Calculated properties

With DFT-r2SCAN, we obtain for interstitial H in amorphous InGaZnO4 (cooled at 270 K/ps) (168-atom sample no. 8) (remark: a learned potential made the glass; not checked against measurements) an all-O-site mean energy relative to the global minimum found, q = +1 of 0.72 eV and a site-to-site energy standard deviation over all O sites, charge +1 of 0.39 eV.